First-principles data

Nb4N4S3O [#1] / r2SCAN+D3(BJ)-ATM (remark: doubtful: the cell and its end members may not have kept one structure) / alloy formation enthalpy from the P21/c parent compounds NbNO and NbNS 71.49 meV/atom